lithium orthovanadate [I-42m, No. 121], neutral Va(O) / r2SCAN+U / change in total cell magnetization due to one vacancy 0.00 Bohr magnetons
Bi2O6Sr [P-31m, No. 162], neutral Vac(O) / r2SCAN+rVV10 / change in total cell magnetization due to one vacancy 0.00 Bohr magnetons
Ba2GeSr2Te2 [Fdd2, No. 43], neutral Vac(Te) / r2SCAN+rVV10 / change in total cell magnetization due to one vacancy 0.00 Bohr magnetons
vanadium aluminum carbide MAX phase [P63/mmc, No. 194], neutral Va(Al) / r2SCAN meta-GGA / change in total cell magnetization due to one vacancy 0.00 Bohr magnetons